| Formula | Space group | Case | Theory | Remark | Result |
|---|---|---|---|---|---|
| monoclinic zirconia | P21/c, no. 14 | Ge_{Zr}–Ge_{Zr} complex, charge +1, spin 1/2, about Ci symmetry, nucleus: Ge with 5 O at 1.82 to 1.96 Å, part of the defect, 1.85 Å from the atom with the most spin, mean of 2 alike | HSE06 hybrid DFT | - | Voronoi atomic spin population ρ -0.009 electrons; s-projected spin magnetization within the atom's PAW sphere -0.004 electrons; p-orbital spin population in the atom's PAW sphere -0.006 electrons; d contribution to the site's PAW-sphere spin magnetisation -0.001 electrons |
| single Ti adatom on the Au(111) surface | - | - | r2SCAN+rVV10 | - | nearest-neighbor Au distance at the saddle point of the minimum-barrier hop 2.55 Å; Δz from the clean surface's topmost atom, at the saddle point of the hop with the lowest activation energy 1.82 Å; net atomic charge from Bader analysis at the saddle of the easiest hop 1.23 e; absolute value of the Hirshfeld-projected spin moment on the adatom, easiest-hop TS 1.84 μB |
| SiHI2(ads) on Si-terminated t-WSi2(112) (Br precoverage = 6.4 nm⁻²) | - | 1.24 nm² cell | optB88-vdW//rev-vdW-DF2 | the same calculation in rev-vdW-DF2 missed its lab check on clean surfaces; the surface itself rearranges; the layer rearranges into a higher form than its reference, and a lower one may exist; an adsorbed state may be short-lived; the layer has a lower arrangement that the search missed | change in adsorption energy relative to the clean surface (positive = weaker binding) 1.13 eV |
| amorphous In-Ga-O with In:Ga = 2:1 | - | O atom (bonded to 2 In and 1 Ga; 2.99 Å from the defect) at an O vacancy holding one H (charge +1; as H on metal; the missing O was bonded to 2 In and 1 Ga; nearest metals In at 1.9 Å, Ga at 2.0 Å, In at 2.5 Å, In at 3.4 Å and In at 3.4 Å) | HSE06 on r2SCAN geometries | such values missed their lab check; a learned potential made the glass | ¹⁷O C_Q 4.52 MHz |